1. La₄GaPS₂ [P2/m, no. 10]: r2SCAN+rVV10 optical reflectivity R at 450 nm 28 %, optical reflectivity R at 550 nm 26 %, optical reflectivity R at 633 nm 31 %, optical reflectivity R at 650 nm 34 %
2. Ca₂Ag₅Zn₂Al [P4/mbm, no. 127]: DFT (r2SCAN) optical reflectivity R at 450 nm 72 %, optical reflectivity R at 550 nm 80 %, optical reflectivity R at 633 nm 83 %, optical reflectivity R at 650 nm 83 %
3. La₂Ag₆Zn [P3̄m1, no. 164]: DFT (r2SCAN) optical reflectivity R at 450 nm 52 %, optical reflectivity R at 550 nm 62 %, optical reflectivity R at 633 nm 70 %, optical reflectivity R at 650 nm 71 %
4. Mg₄Ag₅Al [P4/mmm, no. 123]: DFT (r2SCAN) optical reflectivity R at 450 nm 80 %, optical reflectivity R at 550 nm 75 %, optical reflectivity R at 633 nm 67 %, optical reflectivity R at 650 nm 66 %
5. Pd₃InAl [P2₁/m, no. 11]: DFT (r2SCAN) optical reflectivity R at 450 nm 51 %, optical reflectivity R at 550 nm 56 %, optical reflectivity R at 633 nm 59 %, optical reflectivity R at 650 nm 61 %
6. Ti3WN4 [Pm-3m]: DFT (r2SCAN) optical reflectivity R at 450 nm 65 %, optical reflectivity R at 550 nm 83 %, optical reflectivity R at 633 nm 90 %, optical reflectivity R at 650 nm 90 %
7. Ba₂Pt₄AgZn₃ [P4̄m2, no. 115]: DFT (r2SCAN) optical reflectivity R at 450 nm 45 %, optical reflectivity R at 550 nm 51 %, optical reflectivity R at 633 nm 52 %, optical reflectivity R at 650 nm 53 %
8. Ni₂RhAu [P4/mmm, no. 123]: DFT (r2SCAN) optical reflectivity R at 450 nm 63 %, optical reflectivity R at 550 nm 69 %, optical reflectivity R at 633 nm 72 %, optical reflectivity R at 650 nm 72 %
9. Np₂N₃ [Ia3̄, no. 206]: DFT (r2SCAN) optical reflectivity R at 450 nm 29 %, optical reflectivity R at 550 nm 27 %, optical reflectivity R at 633 nm 29 %, optical reflectivity R at 650 nm 29 %
10. SrLa₂Pt₉ [R3̄m, no. 166]: DFT (r2SCAN) optical reflectivity R at 450 nm 51 %, optical reflectivity R at 550 nm 57 %, optical reflectivity R at 633 nm 59 %, optical reflectivity R at 650 nm 59 %
11. Sc3CoAl3Sn2 [P-62m]: DFT (r2SCAN) optical reflectivity R at 450 nm 49 %, optical reflectivity R at 550 nm 49 %, optical reflectivity R at 633 nm 48 %, optical reflectivity R at 650 nm 48 %
12. Sc₃Co [Immm, no. 71]: DFT (r2SCAN) optical reflectivity R at 450 nm 50 %, optical reflectivity R at 550 nm 48 %, optical reflectivity R at 633 nm 50 %, optical reflectivity R at 650 nm 51 %
13. Zr₂NiAl [P2₁/m, no. 11]: DFT (r2SCAN) optical reflectivity R at 450 nm 51 %, optical reflectivity R at 550 nm 50 %, optical reflectivity R at 633 nm 52 %, optical reflectivity R at 650 nm 52 %
14. Ca₂PdCu₃Ge₄ [P4̄m2, no. 115]: DFT (r2SCAN) optical reflectivity R at 450 nm 34 %, optical reflectivity R at 550 nm 65 %, optical reflectivity R at 633 nm 73 %, optical reflectivity R at 650 nm 74 %
15. La₂Rh₃PtSn₄ [P4̄m2, no. 115]: DFT (r2SCAN) optical reflectivity R at 450 nm 40 %, optical reflectivity R at 550 nm 48 %, optical reflectivity R at 633 nm 46 %, optical reflectivity R at 650 nm 46 %
16. NdAuIn [P-62m]: DFT (r2SCAN) optical reflectivity R at 450 nm 51 %, optical reflectivity R at 550 nm 51 %, optical reflectivity R at 633 nm 56 %, optical reflectivity R at 650 nm 55 %
17. Mg2NiPt [Cmmm]: DFT (r2SCAN) optical reflectivity R at 450 nm 58 %, optical reflectivity R at 550 nm 63 %, optical reflectivity R at 633 nm 63 %, optical reflectivity R at 650 nm 63 %
18. Nb₂V₄C₃P₃ [C2/c, no. 15]: DFT (r2SCAN) optical reflectivity R at 450 nm 47 %, optical reflectivity R at 550 nm 51 %, optical reflectivity R at 633 nm 52 %, optical reflectivity R at 650 nm 53 %
19. La₂Pd₃AuZn₄ [P4̄m2, no. 115]: DFT (r2SCAN) optical reflectivity R at 450 nm 49 %, optical reflectivity R at 550 nm 60 %, optical reflectivity R at 633 nm 58 %, optical reflectivity R at 650 nm 58 %
20. Rh4SiP [R-3m]: DFT (r2SCAN) optical reflectivity R at 450 nm 55 %, optical reflectivity R at 550 nm 50 %, optical reflectivity R at 633 nm 49 %, optical reflectivity R at 650 nm 54 %
21. Lu₃PtAl₃Si₂ [P6̄2m, no. 189]: DFT (r2SCAN) optical reflectivity R at 450 nm 50 %, optical reflectivity R at 550 nm 53 %, optical reflectivity R at 633 nm 51 %, optical reflectivity R at 650 nm 50 %
22. Sr2Zn2SnSi [P-6m2]: DFT (r2SCAN) optical reflectivity R at 450 nm 38 %, optical reflectivity R at 550 nm 53 %, optical reflectivity R at 633 nm 49 %, optical reflectivity R at 650 nm 49 %
23. ScRh₄Zn₃ [R3̄m, no. 166]: DFT (r2SCAN) optical reflectivity R at 450 nm 47 %, optical reflectivity R at 550 nm 50 %, optical reflectivity R at 633 nm 51 %, optical reflectivity R at 650 nm 51 %
24. SrLaAu2 [P4/mmm]: DFT (r2SCAN) optical reflectivity R at 450 nm 26 %, optical reflectivity R at 550 nm 67 %, optical reflectivity R at 633 nm 68 %, optical reflectivity R at 650 nm 68 %
25. Pd₆GeSb [P4/mmm, no. 123]: DFT (r2SCAN) optical reflectivity R at 450 nm 64 %, optical reflectivity R at 550 nm 68 %, optical reflectivity R at 633 nm 67 %, optical reflectivity R at 650 nm 66 %
26. CuAl4 [I4/m]: DFT (r2SCAN) optical reflectivity R at 450 nm 81 %, optical reflectivity R at 550 nm 74 %, optical reflectivity R at 633 nm 75 %, optical reflectivity R at 650 nm 76 %
27. CaMn₂C₂ [Fddd, no. 70]: DFT (r2SCAN) optical reflectivity R at 450 nm 37 %, optical reflectivity R at 550 nm 40 %, optical reflectivity R at 633 nm 43 %, optical reflectivity R at 650 nm 44 %
28. Sr₂Sn₂Bi [Cmmm, no. 65]: r2SCAN+rVV10 optical reflectivity R at 450 nm 47 %, optical reflectivity R at 550 nm 50 %, optical reflectivity R at 633 nm 44 %, optical reflectivity R at 650 nm 43 %
29. YMg₂Sn₃ [Cmmm, no. 65]: DFT (r2SCAN) optical reflectivity R at 450 nm 63 %, optical reflectivity R at 550 nm 61 %, optical reflectivity R at 633 nm 66 %, optical reflectivity R at 650 nm 67 %
30. Ca₂PdCu₂ [Immm, no. 71]: DFT (r2SCAN) optical reflectivity R at 450 nm 48 %, optical reflectivity R at 550 nm 46 %, optical reflectivity R at 633 nm 57 %, optical reflectivity R at 650 nm 58 %
31. SrPt₂Sb₂ [I4/mmm, no. 139]: DFT (r2SCAN) optical reflectivity R at 450 nm 54 %, optical reflectivity R at 550 nm 59 %, optical reflectivity R at 633 nm 52 %, optical reflectivity R at 650 nm 51 %
32. HfZrIrCu [F4̄3m, no. 216]: DFT (r2SCAN) optical reflectivity R at 450 nm 28 %, optical reflectivity R at 550 nm 43 %, optical reflectivity R at 633 nm 57 %, optical reflectivity R at 650 nm 59 %